Simulation summary

[Ta(C$_{4}$H$_{3}$O$_{6}$)(OH)$_{3}$]⁻ in aqueous solution (distorted octahedral, singlet, ligand bound by 1 alcohol O and 2 carboxyl O, protonated at alcohol O; ligand, in any protonation state: L-tartrate) was studied in B3LYP-D4/C-PCM with no outer waters, where its highest vibrational wavenumber in the harmonic approximation equals 3822 cm-1.
Within scalar-relativistic LDA, an isolated pair of neutral Na and Pt atoms (lowest electronic state found, head-on collision, by centre-of-mass energy) (remark: not checked against measurements; lacks spin-orbit coupling, which matters here) is found to have a classical turning point at 1 eV of 1.769 Å, a classical turning point at 3 eV of 1.657 Å, a classical turning point at 10 eV of 1.461 Å, a classical turning point at 30 eV of 1.246 Å and a classical turning point at 100 eV of 0.992 Å.
CH$_{2}$NH$_{2}$_ad → CH$_{2}$_ad + NH$_{2}$_ad on ZrSi$_{2}$(021) (Si-term., c < a < b) was studied in RPBE//rev-vdW-DF2, where its intrinsic activation energy of the surface step, from the adsorbed reactant equals 1.69 eV.
Within r2SCAN meta-GGA, a Ga atom (bonded to 5 O; 3.73 Å from the defect) at interstitial H (charge -1; as a hydroxyl; nearest metals Ga at 2.4 Å, In at 2.5 Å, In at 2.8 Å, Ga at 2.9 Å and Ga at 3.0 Å) in In-Ga-O in the amorphous phase (In:Ga at. ratio 1:2) (remark: such values missed their lab check; a learned potential made the glass; it may ionize in a larger cell; metals trap two of the electrons, and in HSE06 such forms are almost never as stable as charge +1) is found to have a ⁷¹Ga C_Q of 8.5 MHz and an EFG asymmetry parameter η of 0.87.
Within r²SCAN+rVV10//rev-vdW-DF2, the reaction SiClN(CH3)2* → SiN(CH3)2* + Cl* on Si-terminated hexagonal MoSi2(10-11) (remark: not checked against measurements) is found to have a reaction energy E$_{rxn}$, non-interacting separate adsorbates of -0.34 eV.
the gas-phase reaction SiMe3Et → SiMe3 + Et was studied in a collision-limit estimate on r²SCAN-D4//PBE0-D3(BJ) (remark: not checked against measurements), where its log₁₀ of the upper-bound high-pressure-limit rate coefficient in s⁻¹ at 200 °C equals -17.1, its log₁₀ of the upper-bound high-pressure-limit rate coefficient in s⁻¹ at 300 °C equals -10.7 and its log₁₀ of the upper-bound high-pressure-limit rate coefficient in s⁻¹ at 400 °C equals -6.2.
The reaction O-H* + Ru(dmpd)2 → O-Ru(dmpd)* + Hdmpd (Ru(dmpd)2 = bis(2,4-dimethylpentadienyl)ruthenium) on amorphous SiO$_{2}$ with 4.1×10¹⁴ OH/cm² (cell footprint 1.45 nm², gas pressure set to 10 Pa) was studied in transition-state theory on r²SCAN+rVV10 (remark: not checked against measurements; one patch of a glass that a learned potential made; the slab has a lower form), where its E$_{A}$ (Arrhenius) for volatile product desorption at 250 °C equals 1.55 eV, its log10 A (s⁻¹) for desorption of the gaseous product at 250 °C equals 19.7 and its log10 of the first-order rate constant for desorption of the gaseous product in s⁻¹ at 250 °C equals 4.7.
Tetrakis(dimethylamido)hafnium adsorbed on amorphous Ta$_{2}$O$_{5}$ with 4.7×10¹⁴ OH/cm² (cell footprint 1.27 nm²) was studied in ωB97M-V//r²SCAN+rVV10 (remark: not checked against measurements; one patch of a glass that a learned potential made; the slab has a lower form), where its ΔE$_{ads}$ for the molecularly adsorbed state (negative = stable) equals -2.30 eV.
Within r²SCAN + Boltzmann transport with a constant mean free path, nickeline (NiAs) (structure optimized with r2SCAN) (remark: not checked against measurements; the lattice has imaginary phonons at 295 K in one or more functionals) is found to have a relative resistivity change in a transverse magnetic field (orbital effect, averaged over three axes, B times mean free path of 100 T nm) of 0.81 %, a relative resistivity change in a transverse magnetic field (orbital effect, averaged over three axes, B times mean free path of 1000 T nm) of 25 %, an orbital LMR at B × MFP = 100 T nm (mean of three axes) of 0.49 % and an orbital LMR at B × MFP = 1000 T nm (mean of three axes) of 10 %.
the gas-phase addition of HI to MoOCl$_{4}$ to form Mo(OH)Cl$_{4}$I was studied in transition-state theory with Eckart tunneling on ωB97M-V//ωB97X-D3(BJ) (remark: not checked against measurements; may be far slower at low pressure), where its log10 of the per-collision reaction probability at 100 °C in the high-pressure limit equals -21.0, its log10 of the per-collision reaction probability at 200 °C in the high-pressure limit equals -17.5, its log10 of the per-collision reaction probability at 300 °C in the high-pressure limit equals -15.2 and its log10 of the per-collision reaction probability at 400 °C in the high-pressure limit equals -13.5.
Within rev-vdW-DF2, CH$_{3}$O adsorbed on Al/Ir-terminated IrAl(110) (1.02 nm² of surface per periodic cell) (remark: not checked against measurements; the surface itself rearranges) is found to have an integral formation energy per adsorbate at 6.8 nm⁻² coverage, vs. CH$_{4}$(g), H$_{2}$O(g) and H$_{2}$(g) of 0.42 eV, an integral formation energy per adsorbate at 7.8 nm⁻² coverage, vs. CH$_{4}$(g), H$_{2}$O(g) and H$_{2}$(g) of 0.47 eV, an integral formation energy per adsorbate at 8.8 nm⁻² coverage, vs. CH$_{4}$(g), H$_{2}$O(g) and H$_{2}$(g) of 0.48 eV, an integral formation energy per adsorbate at 9.8 nm⁻² coverage, vs. CH$_{4}$(g), H$_{2}$O(g) and H$_{2}$(g) of 0.61 eV and an integral formation energy per adsorbate at 11.7 nm⁻² coverage, vs. CH$_{4}$(g), H$_{2}$O(g) and H$_{2}$(g) of 0.80 eV.
Within PBEsol + Landauer transport, Mg occupying Al sites at a symmetric tilt boundary in CsCl-type NiAl (Σ = 5, boundary plane (310), tilt axis [001]) (segregant areal density 3.86 nm^-2) (remark: the same calculation in r2SCAN missed its lab check on pure metals' clean boundaries; may not be converged) is found to have an additional specific resistance due to the solute of 0.023 fΩ m², a resistance-area product of 0.579 fΩ m², an average reflection probability R of 36.8 % and a G/A (Landauer) of 0.6359 ×10¹⁵ S/m².
Within HISS, copper at the hafnium position ($\mathrm{Cu_{Hf}}$) in monoclinic HfZrO$_{4}$ (space group Pc) (net magnetization 4 μB (q = +1), 3 μB (q = 0)) (remark: one charge is never the lowest (negative U); the same atoms are lower as another defect; the spin is unsure) is found to have an offset ΔQ of the potential energy curve minima for charge states +1 and 0 of 3.10 amu^½ Å and a maximum displacement of any atom between the q = +1 and q = 0 geometries of 0.16 Å.
the gas-phase protolysis Ru(EtCp)2 + HI → Ru(EtCp)I + EtCpH (EtCpH: 1-ethylcyclopentadiene) was studied in ωB97M-V//ωB97X-D3(BJ) (remark: this method missed its lab check on activation energies; the saddle lies below the separated products), where its Δ‡H at 298 K (singlet PES, referenced to separated reactants) equals 107.4 kJ mol⁻¹.
Within HSE06 hybrid DFT, near-interfacial nitrogen vacancy in the Si$_{3}$N$_{4}$/Si(001) system (0.2 Å deep in the a-Si$_{3}$N$_{4}$ layer measured from interface 2, bonded to 3 Si) (remark: one site in one model; one charge is only metastable; a nearby site is lower; a lower state of another sort isn't counted; this method missed its lab check; includes rebonding) is found to have a total mass-weighted displacement, +2/+1 of 12.2 amu^½ Å.
Within DD-PBE0 on HSE06 geometries, interstitial hydrogen complexed with germanium at the silicon position ($\mathrm{H_{i}}$–$\mathrm{Ge_{Si}}$) in 4H-SiC (space group P6$_{3}$mc) (4H polytype, charge 0, spin 1/2, on the quasi-cubic site of Si, about Cs symmetry, nucleus: H with 3 Si at 1.93 to 1.95 Å and 3 C at 2.09 to 2.12 Å, part of the defect and with the most spin) (remark: this charge is never the stable one) is found to have an A$_{iso}$(¹H) of 1020 MHz, a T(¹H) (A∥ = A$_{iso}$ + 2T) of -0.43 MHz and a ∫(ρ↑ − ρ↓) dV over the atom's Voronoi cell of 0.468 electrons.
Within ωB97M-V//ωB97X-D3(BJ), the gas-phase dissociation Nb(OMe)3 → Nb(OMe)2 + OCH3 (remark: not checked against measurements) is found to have a bond dissociation energy at 0 K of 4.16 eV.
An H atom (neighbours Zn at 1.55 Å (which has 3 O), In at 2.20 Å (5 O); nearest O at 2.35 and 2.44 Å) at interstitial H (charge -1; as H on metal; nearest metals Zn at 1.5 Å, In at 2.2 Å, Zn at 2.5 Å, In at 2.6 Å and Zn at 2.8 Å) in amorphous In-Zn oxide (In:Zn = 1:2) was studied in HSE06 on r²SCAN geometries (remark: such values missed their lab check, which had only other elements; a learned potential made the glass; usually not the lowest form at this charge; includes a lasting rearrangement of the glass), where its C_Q(²H) equals 0.080 MHz and its EFG asymmetry parameter η equals 0.13.
Within r²SCAN+rVV10, chlorine adatom on amorphous Al$_{2}$O$_{3}$ with a surface OH density of 7.2 per nm² (0.90/nm² coverage) (remark: one small patch, and a learned potential made the glass; the surface is metastable, as it has a lower form; a bond of the surface opens) is found to have a deformation energy of the surface of 0.19 eV, an adsorbate-surface interaction energy E$_{int}$ at the adsorbed geometry of -1.34 eV, a nonlocal dispersion contribution to the adsorption energy of -0.18 eV, a ΔZPVE upon adsorption of 0.02 eV and an ω$_{max}$ of the adsorbate (harmonic) of 170 cm-1.
Within DFT-LDA, wurtzite GaN with Mg on 12.5% of the cation sites and Hf on 12.5% of the cation sites (stress-free, one quasi-random Ga36Mg6Hf6N48 cell, single domain) (remark: not checked against measurements) is found to have an elastic tensor component C$_{11}$ of 305 GPa, an elastic tensor component C$_{12}$ of 138 GPa, an elastic tensor component C$_{13}$ of 116 GPa, an elastic tensor component C$_{33}$ of 274 GPa and an elastic tensor component C$_{44}$ of 81 GPa.
hexagonal RhB was studied in PBEsol + Boltzmann transport with electron-phonon scattering (remark: the same calculation in r2SCAN missed its lab check), where its electrical resistivity due to phonon scattering at 295 K, current along a equals 8.62 micro-ohm cm, its c-axis phonon-limited resistivity at 295 K equals 5.55 micro-ohm cm, its phonon-limited electrical resistivity at 295 K from the direction-averaged conductivity equals 7.28 micro-ohm cm and its carrier mean free path of the electrons at 295 K, as the ρλ product over the electron-phonon resistivity equals 24.7 nm.
Within rev-vdW-DF2, the band of the antisymmetric C-H stretch of CH3 bonded to N (the higher in wavenumber of 2 such; 3 modes per cell) at the reacting site after the step Si-H* + Hf(NMe2)4 → Si-Hf(NMe2)3* + HNMe2 on H-saturated Si$_{0.5}$Ge$_{0.5}$(100)-(2×1) with one H per dimerized surface atom (cell covering 1.2 square nanometres) (remark: one random arrangement of the alloy; the product may have lower forms) is found to have a bond length averaged over the stretching bonds of 1.102 Å.
the reaction O2* → 2 O* on Ru(0001) precovered with 1.9 (Cp) per nm² (1.59 nm² cell) was studied in rev-vdW-DF2 (remark: this method missed its lab check on clean surfaces' barriers; an adsorbed state may be short-lived; the saddle is mainly another motion than the bond's breaking), where its intrinsic activation energy of the surface step, from the adsorbed reactant equals 0.19 eV.
Within HSE06 on r²SCAN+rVV10 geometries, planar-constrained hexagonal h-GaN with 8.33% of the cations replaced by Nd (zero stress, one Ga$_{44}$Nd$_{4}$N$_{48}$ special quasirandom structure (SQS)) (remark: this method missed its lab check; 4f levels left out) is found to have a calculated VBM–CBM gap (counting any defect levels) of 2.46 eV.